* tetragonal LiSbSr [P4/nmm]: DFT (r2SCAN) bulk modulus 36 GPa
* Mo2Pt4Ni3 [C2/m]: MACE-MPA-0 (machine-learned potential) bulk modulus 274 GPa